With TM, we obtain for a neutral missing P atom (next to 3 Cu) in hexagonal Sr₂CoCuP₂ [P6̄m2] (24-atom supercell) a D(E) averaged from about 0.4 eV below to about 0.4 eV above E_F of 0.547 states/eV per atom, a spin polarization near the Fermi level of -34.23 % and a largest on-site spin moment of 0.949 μ_B.